First-principles data

K2NaRhF6(110) (#225), 8.9 Å film | HISS | electron affinity (EA) 2.32 eV